Calculated properties

With r2SCAN+U+rVV10, we obtain for hexagonal TiH<sub>2</sub>Br<sub>3</sub> in No. 194 a magnetization M of 0.00 μB/atom.

Calculations on tetragonal MnRh<sub>2</sub>Sb in No. 139 with DFT-r2SCAN yield a shear modulus of 74.8 GPa, a modulus of elasticity of 197 GPa, a lateral contraction ratio ν of 0.32, a calculated density of 10.4 g/cc, an inverse volume compressibility of 183 GPa and a universal anisotropic index of 0.44.

With r2SCAN+U, we obtain for triclinic manganese(III) fluoride in No. 2 an effective mass of electrons at an angle of 6° to [1−10] of 0.89 m0, an effective mass of electrons at an angle of 9° to [110] of 1.4 m0 and an electron effective mass in a direction tilted 5 degrees from the perpendicular to the ab plane of 2.0 m0.

With DFT-r2SCAN, we obtain for trigonal Al<sub>4</sub>Zn<sub>3</sub>Ag<sub>2</sub> in No. 156 a first-neighbor distance r(Ag–Al) of 2.64 angstrom, a first-neighbor distance r(Zn–Al) of 2.73 angstrom and a first-neighbor distance r(Ag–Zn) of 2.75 angstrom.

Calculations on tetragonal GaPd<sub>4</sub>Sc<sub>5</sub> in No. 123 with DFT-r2SCAN yield a resistivity × MFP, worst axis of 14.9 ×10⁻¹⁶ Ω m².

Calculations on triclinic Ta<sub>3</sub>YO<sub>9</sub> in No. 1 with r2SCAN with spin–orbit coupling yield a spin-orbit-induced spin splitting in the valence band of 2 meV, a conduction-band spin splitting Δ<sub>c</sub> of 7 meV and a conduction band spin splitting parameter α<sub>c</sub> of 0.15 eV Å.

With r2SCAN+rVV10, we obtain for orthorhombic C<sub>5</sub>H<sub>9</sub>NO<sub>2</sub> in No. 19 an electron mass parallel to the a-axis of 3.1 m0, a m<sub>e</sub>*[010] of 3.9 m0 and a m<sub>e</sub>*[001] of 44 m0.

With r2SCAN+rVV10, we obtain for orthorhombic AgSe in No. 63 an average Bader charge of Ag of 0.32 e and an average Bader charge of Se of -0.32 e.